Computed values

[ωB97M-V//ωB97X-D3(BJ)] gas-phase electron-impact dissociative ionization TaHF3 + e⁻ → H⁺ + TaF3 + 2e⁻ (remark: not checked against measurements): thermodynamic threshold (T = 0 K) = 16.01 eV